Calculated properties

crystal, system, functional, remark, nuclear quadrupole coupling constant C_Q of ²H [MHz], quadrupolar asymmetry
"a-InGaZnO4 (low density, 4.75 g/cc)", "H atom (neighbours In at 1.71 Å (which has 3 O); nearest O at 3.06 and 3.21 Å) at an O vacancy holding two H (charge 0; as two H on metals; the missing O was bonded to 2 In and 1 Zn; nearest metals In at 2.1 Å, In at 2.5 Å, Zn at 2.5 Å, Zn at 2.6 Å and Zn at 3.7 Å)", r²SCAN, "such values missed their lab check, which had only other elements; a learned potential made the glass", 0.063, 0.04